DFT-PBEsol predicts that Mg2Y3Sc in P4/mmm (+1.5% uniaxial strain along [100]) has a D(E) averaged from about 0.2 eV below to about 0.2 eV above EF of 1.476 states/eV per atom, a strain energy Es of 0.577 meV/atom and a uniaxial tensile stress (negative in compression) of 0.425 GPa.